DFT results

Task: estimate the DFT-r2SCAN result for Ti3Ge (Pm-3m, cubic) (remark: doubtful).
Answer: average electron speed at the Fermi level 2.322 10⁵ m/s

Task: estimate the vdW-DF-cx result for Cd2ZnS2Te (P3m1, trigonal).
Answer: V/N 26.1 Å3/atom

Task: estimate the DFT (LDA) result for B2Al4P5As (P3m1, trigonal).
Answer: V/N 17.5 Å3/atom

Q: What does DFT-HSE06 give for Zn3Ge (Pm-3m, cubic)?
A: The bulk modulus is 68 GPa.

Task: estimate the HSE06+D3(BJ) result for Zr2SnS5Se (P3m1, trigonal).
Answer: V/N 21.8 Å3/atom

Task: estimate the DFT-r2SCAN result for CdSnF6 (P312, trigonal).
Answer: crystallographic density Dx 4.899 g/cm³, ⟨dNN⟩ 2.007 angstrom, lattice parameter a 5.179 angstrom, c-axis length 5.037 angstrom and mean Cd-site bond distance (CN = 6) 2.229 angstrom

Q: What does DFT-r2SCAN give for La6N4TeS (C2/m, monoclinic)?
A: The N(E) within ~0.4 eV of EF is 0.254 states/eV per atom.

Task: estimate the PET-OMat-S (machine-learned potential) result for Mn2PtSn (F-43m, cubic) (remark: not the ground state).
Answer: V/N 16.0 Å3/atom

Q: What does WC give for Sr3BiBr3 (Pm-3m, cubic) (remark: without LO-TO splitting)?
A: The ω_max(Γ) is 154 cm⁻¹.

Q: What does TM give for SrLuZn2Ga2 (P-3m1, trigonal)?
A: The N(E) within ~0.2 eV of EF is 0.417 states/eV per atom.

Q: What does GW (G0W0@r²SCAN) give for Al5P2AsBi2 (I-4m2, tetragonal)?
A: The calculated energy gap is 1.08 eV.

Task: estimate the HSE06+BSE result for TlScCdF6 (P312).
Answer: binding energy of the lowest zero-momentum exciton 1.344 eV and refractive index at 589 nm including excitonic effects 1.715

Task: estimate the PET-OMat-S (machine-learned potential) result for MgCd2Hg2S5 (R3m, rhombohedral) (remark: without LO-TO splitting).
Answer: ω_max(Γ) 342 cm⁻¹

Task: estimate the LDA (VWN) result for NbAl2Mn3 (P4/mmm, tetragonal) (remark: doubtful: the result may owe much to the strain of another method's geometry).
Answer: magnetic moment per atom 0.78 μB/atom

Task: estimate the DFT-HSE06 result for Rb3YI6 (R-3, rhombohedral).
Answer: frequency of the lowest Γ-point optical mode (negative values denote imaginary frequencies) 27.61 cm⁻¹

Q: What does DFT-PBEsol give for LaPbSbO6 (P312, trigonal) ((11-20) biaxial strain, ε∥ = +2%, ε⊥ = 0) (remark: without LO-TO splitting)?
A: The ω_max(Γ) is 608 cm⁻¹.

Experiment gives InSe (R3m) a smallest direct gap of 1.35 eV (rhombohedral).
Task: estimate the GW (G0W0@HSE06) result for 3R-InSe.
Answer: calculated minimum vertical band gap 1.599 eV

Task: estimate the SevenNet-l3i5 (machine-learned potential) result for Cu3AsTe2Se2 (C2).
Answer: V/N 24.5 Å3/atom

Q: What does PET-MAD-S 1.6+D3(BJ) (machine-learned potential) give for ordered Ga0.5Al0.5N (P3m1, trigonal)?
A: The relative energy vs. the R3m polymorph is -5.36 meV/atom.

Q: What does HSE06+D3 give for Ca2AsPS6 (R3, rhombohedral)?
A: The crystallographic density Dx is 2.504 g/cm³, the ⟨dNN⟩ is 2.238 angstrom, the lattice parameter a is 6.568 angstrom, the c-axis length is 20.15 angstrom, the average bond length from P to its 4 closest atoms is 2.090 angstrom and the average bond length from As to its 4 closest atoms is 2.191 angstrom.

Task: estimate the DFT-PBEsol result for YLu3S8 (P1).
Answer: CBM effective mass 0.37 m_0

Q: What does HISS give for Ru3Al5 (Amm2, orthorhombic) (in the unit cell of Ag3Al5)?
A: The calculated energy gap is 0.00 eV.

Task: estimate the DFT-r2SCAN result for In5Al2As4Sb3 (R3m, rhombohedral).
Answer: E_f -0.32 eV atom⁻¹

Task: estimate the r²SCAN+rVV10 result for Ti4NiPd (P4/mmm).
Answer: N(E) within ~0.2 eV of EF 0.655 states/eV per atom